Simulation summary

| Compound | Space group | Case | Theory | Remark | Result |
|---|---|---|---|---|---|
| interstitially incorporated Sn in amorphous Ta₂N | - | seeded in the largest open-volume sites and relaxed, site-averaged | r2SCAN | a learned potential made the glass | Bader charge of Sn at its equilibrium site -0.55 e; atomic volume of Sn at its relaxed site from Bader analysis 21.5 Å³; Sn magmom, relaxed site 0.0 μB; first-neighbour distance of the Sn atom at its local energy minimum 2.55 Å |
| Si0.5Ge0.5(100)-(2×1), with one H on each dimer atom | - | reaction Ge-H* + SiHCl3 → Ge-SiHCl2* + HCl, 1.22 nm² cell | ωB97M-V//r2SCAN+rVV10 | r2SCAN+rVV10 missed its lab check on barriers; one random arrangement of the alloy; other bonds change too | ΔE‡ (from the adsorbed state) 1.96 eV; apparent activation energy relative to the separated reactants 1.56 eV |
| bare tungsten(110) | - | inhibitor layer of acetic acid (bound by AcOH → C2H3O2* + ½ H2), lateral cell area: 1.48 nm² | r2SCAN+rVV10 | this method missed its lab check on layers' densities and losses | stepwise reaction energy per added molecule for a coverage increase from 0 to 0.7 molecules/nm² -2.27 eV; stepwise reaction energy per added molecule for a coverage increase from 0.7 to 1.3 molecules/nm² -2.33 eV; stepwise reaction energy per added molecule for a coverage increase from 1.3 to 2.7 molecules/nm² -2.34 eV; stepwise reaction energy per added molecule for a coverage increase from 2.7 to 3.4 molecules/nm² -2.41 eV; stepwise reaction energy per added molecule for a coverage increase from 3.4 to 4 molecules/nm² -2.52 eV; stepwise reaction energy per added molecule for a coverage increase from 4 to 4.7 molecules/nm² -2.38 eV |
| bare molybdenum(110) | - | MoO2Cl2 adsorbed on a full inhibitor layer of hexafluoroacetylacetone (enol) (bound by Hhfac → C5HO2F6* + ½ H2; 2.6 per nm²), lateral cell area: 1.54 nm² | r2SCAN+rVV10 | it binds more strongly between the inhibitors | nearest-neighbor distance from the molecule's Mo to inhibitor F 3.31 Å; z(Mo, precursor) − z(top heavy atom, undisturbed layer) 1.1 Å; adsorbate net charge from Bader analysis 0.01 e |
| C₂H₂ bound to hydroxylated α-Al₂O₃(0001), areal density of bridging OH 15.3/nm² | - | molecularly adsorbed at 0.73 per nm² | ωB97M-V//r2SCAN+rVV10 | not checked against measurements | adsorbate binding energy Eb (more negative = stronger binding) -0.35 eV |
| MoSi2 | - | step along [001] on the (110) surface, C11b structure, unreconstructed, one layer high, from the vicinal (530) surface with terraces 9.0 Å wide, mean over the Mo atoms with 8 neighbours within 3.13 Å | PBEsol | - | outward relaxation perpendicular to the vicinal surface relative to the bulk-terminated position -0.09 Å; average change from bulk in the lengths of bonds to neighboring atoms -1.0 %; centroid of the occupied d-projected DOS with respect to EF -2.37 eV |
| adsorbed SiH₃Cl on Co/Si-terminated CoSi(100) | - | - | optB88-vdW//rev-vdW-DF2 | the same calculation in rev-vdW-DF2 missed its lab check on binding energies | harmonic-oscillator adsorption free energy at 10 Pa, 200 °C -0.25 eV; harmonic-oscillator adsorption free energy at 10 Pa, 300 °C 0.00 eV; harmonic-oscillator adsorption free energy at 10 Pa, 400 °C 0.24 eV |
| a-Si₃N₄ slab terminated by NH₂ (4.3 nm⁻²) and NH (4.3 nm⁻²) | - | reaction [C4H7O2]* + Mo(CO)6 → [C4H7O2]Mo(CO)5* + CO at a full inhibitor layer of butanoic acid (bound by nPrCOOH + NH2* → C4H7O2* + NH3; 4.3 per nm²), 1.16 nm² slab cell, gas phase at 10 Pa | transition-state theory on optB88-vdW//r2SCAN+rVV10 | not checked against measurements; its edge-sharing tetrahedra may be unusually reactive; one patch of a glass that a learned potential made; the slab has a lower form; with estimated vibrations | log10(r_net / s⁻¹) per site at 150 °C, competing reactions neglected -8.7; log10(r_net / s⁻¹) per site at 250 °C, competing reactions neglected -7.1; log10(r_net / s⁻¹) per site at 350 °C, competing reactions neglected -6.0 |
| gas-phase dissociation NbEtF4⁺ → NbF4 + C2H5⁺ | - | - | ωB97M-V//ωB97X-D3(BJ) | not checked against measurements | fragmentation energy at 0 K 0.82 eV |
| N_O defect in a-In-Ga-Zn-O with a cation ratio of In:Ga:Zn = 2:2:1 | - | on the O site with neighbors In (2.12 Å), Zn (2.13 Å), In (2.19 Å) and In (2.25 Å) in the pristine host | HSE06 (relaxed in HSE06) | a learned potential made the glass; not checked against measurements, and a related check on crystals missed; one site in one model | correlation energy U including structural relaxation -0.63 eV |
| pair of neutral P and Re atoms in vacuum | - | spin-polarized (unrestricted), lowest state found | scalar-relativistic LDA | unlike r2SCAN's | excess of α over β electrons at an interatomic distance of 0.7 Å 0.00; excess of α over β electrons at an interatomic distance of 0.8 Å 0.00; excess of α over β electrons at an interatomic distance of 1.2 Å 0.00; excess of α over β electrons at an interatomic distance of 1.4 Å 2; excess of α over β electrons at an interatomic distance of 1.5 Å 2; excess of α over β electrons at an interatomic distance of 1.6 Å 2 |
| N_O defect in a-In-Ga-Zn-O with a cation ratio of In:Ga:Zn = 1:3:2 | - | in place of an O atom that had two Ga neighbors at 1.82 and 1.83 Å and one Zn neighbor at 1.99 Å | HSE06 | a learned potential made the glass; not checked against measurements, and a related check on crystals missed; a single hole may be bound too weakly; one site in one model | charge-state transition level (1+/0) under the CBM 1.24 eV; charge-state transition level (0/1-) under the CBM 1.22 eV; charge-state transition level (1+/0) referenced to the VBM 1.60 eV; charge-state transition level (0/1-) referenced to the VBM 1.62 eV |
| ionizing collision of an electron with a free BFCl molecule producing BCl + F⁺ + 2e | - | - | B2GP-PLYP-D3(BJ)//ωB97X-D3(BJ) | not checked against measurements | minimum energy thermochemically required for the reaction at 0 K 22.84 eV |
| Ti at the coincidence interface of Mo(110) with bcc Ta(110) | - | one solute atom per 0.63 nm², matched at 9:8 surface cells, rotated by 19.5°, Ta strained by 1.1% and 1.1% | r2SCAN | this method missed its lab check; an idealized interface, with no sites tried inside the Ta; an atom of the conductor has entered the other material | ΔW_sep per solute atom (Rice-Wang), solute on the Ta fracture surface, negative for embrittlement 1.15 eV; ΔW_sep (solute on the Ta fracture surface) 0.29 J/m² |
| a Si dangling bond (backed by three N) with added H near the interface of SiO2 on Si3N4 (model 2) | - | 2.4 Å into the amorphous Si3N4 from interface 2 | r2SCAN | one site in one model; this method missed its lab check | equilibrium Si-H bond length, charge state 0 1.475 Å; ωe of the Si-H stretch, charge state 0 2251 cm-1; anharmonic Si-H stretch wavenumber, charge state 0 2184 cm-1; harmonic Si-D stretch wavenumber at charge state 0 1620 cm-1; anharmonic Si-D stretch wavenumber at charge state 0 1585 cm-1 |
| amorphous hydrogenated silicon carbonitride (a-SiCN:H) containing 21 at.% hydrogen (Si₄₆N₃₂C₂₆H₂₈ model) | - | reaction Si-C + HF → Si-F + H-C of one molecule with one Si-C bond, on average for 3 bonds taken as representative | r2SCAN+rVV10 | barely checked against measurements; the glass is a bond-switching model; this glass's gap and easiest reactions may be those of defects; probably about 0.2 eV too low, to judge by coupled cluster on molecules; many such bonds gave no path | saddle-point energy (isolated molecule + pristine glass taken as zero) 0.98 eV; activation barrier ΔE‡ referenced to the molecule's most stable precursor state at the bond 1.16 eV |
| bare NiSi(010), in the setting Pnma, whose b is the shortest axis | - | surface Ni atom (bonded to H and 4 Si, and to Ge of the adsorbate; 0.1 Å above the adsorbate-free surface's top heavy atom) beside reacted GeH4 (split into GeH3 (on Ni and Si) and H (on Si)), coverage 0.89 per nm² | PBEsol ΔSCF on r2SCAN+rVV10 geometries | its lab check passed, but had no case like this; the thin slab distorts; the surface is metastable, as it has a lower form; its calibration, in a metal, may not carry over; other products may be lower | BE(Ni 2p3/2) relative to the Fermi edge with single-line experimental calibration 853.16 eV |
| amorphous 3:1:2 indium-gallium-zinc oxide | - | O atom (bonded to 2 In and 1 Zn; 3.58 Å from the defect) at interstitial H (charge +1; as a hydroxyl; nearest metals Zn at 2.4 Å, In at 2.7 Å, In at 2.7 Å, In at 2.7 Å and Ga at 3.4 Å) | HSE06 on r2SCAN geometries | such values missed their lab check; a learned potential made the glass | ¹⁷O quadrupolar coupling constant C_Q 3.57 MHz |
| the reaction Al(N(CH3)2)2(Cp)* → Al(N(CH3)2)2* + (Cp)* on Al-terminated θ-CuAl2(001) | - | - | optB88-vdW//rev-vdW-DF2 | the same calculation in rev-vdW-DF2 missed its lab check | activation energy from the adsorbed reactant 0.65 eV; Ea,app (from the gas-phase reactant) -2.09 eV |
| one Na atom adsorbed on 4% biaxially tensile-strained free-standing pristine monolayer h-BN | - | adsorption geometry, 72-atom sheet under periodic boundary conditions | r2SCAN+rVV10 | - | top filled electronic level, measured from the vacuum level on the side where the atom sits -3.09 eV; ε_LUMO relative to E_vac on the atom's side -1.90 eV |
| dissociation of adsorbed COH into CO* and H* on Si-terminated t-WSi₂(112) (tetragonal) | - | - | r2SCAN+rVV10//rev-vdW-DF2 | the same calculation in rev-vdW-DF2 missed its lab check | activation energy from the adsorbed reactant 0.88 eV |
| gas-phase reaction SiH2(OH2) → SiH2 + H2O | - | - | a collision-limit estimate on ωB97M-V//PBE0-D3(BJ) | not checked against measurements | log₁₀ of the upper-bound high-pressure-limit rate coefficient in s⁻¹ at 200 °C 9.5; log₁₀ of the upper-bound high-pressure-limit rate coefficient in s⁻¹ at 300 °C 10.6; log₁₀ of the upper-bound high-pressure-limit rate coefficient in s⁻¹ at 400 °C 11.4 |
| cubic CoAl | Pm3̄m, no. 221 | unsupported (100) film with a thickness of 2.96 nm, made, 21 atomic layers, Al-terminated on both sides, T = 300 K, transport along [010] | r2SCAN on rescaled PBEsol geometries | not checked against measurements; a lower magnetic state may have been missed | G_ball/W 17.5 G₀/nm; area-normalized ballistic conductance 0.458 ×10¹⁵ S/m²; area-normalized ballistic conductance relative to bulk 1.10; (σ/τ)/(σ/τ)_bulk at equal constant τ 1.12; relative contribution of the majority spin channel to the total ballistic conductance 70 % |
| CCHCO(a) → CHC(a) + CO(a) on the rhodium (211) surface | - | - | harmonic transition-state theory on r2SCAN+rVV10//rev-vdW-DF2 | the same calculation in rev-vdW-DF2 missed its lab check on barriers; the slab's lower magnetic state isn't used | log₁₀ of the forward rate constant kf (s⁻¹) at 200 °C 9.3; log₁₀ of the forward rate constant kf (s⁻¹) at 300 °C 10.0; log₁₀ of the forward rate constant kf (s⁻¹) at 400 °C 10.5; log10(k_rev/s⁻¹) at 300 °C, per site at unit coverages -1.3 |